DFT results

r2SCAN+rVV10 gives the (114) face of tetragonal MgHgGe2P4 (space group I-4, No. 82) a surface energy of 0.94 J/m2.
r²SCAN predicts that the (11-20) surface of CdZnTeS (space group R3m) has a surface energy of 0.04 J/m2.
r²SCAN predicts that the (40-1) surface of ReGe2 (space group C2/m) has a surface energy of 1.62 J/m2.
r²SCAN predicts that the (310) face of antiperovskite Ti3TlN has a surface energy of 1.85 J/m2.